Formula & Symmetry & Method & Remark & Formation enthalpy [eV per atom] \\
\hline
PtAg$_3$ & P2/m & optB88-vdW & doubtful: it includes the strain energy of another functional's geometry & 0.00 \\
HfWO$_4$ & P2$_1$ & DFT (PBEsol) & doubtful: it includes the strain energy of another functional's geometry & -2.57 \\